Compound	Symmetry	Method	Result
ordered Ta0.5Nb0.5Ni3	P4/mmm	PET-OMat-S (machine-learned potential)	single-crystal elastic constant C44 62.16 GPa
ordered Sc0.5Ga0.5N	P-3m1	DFT-PBE	ΔE_f -0.93 eV per atom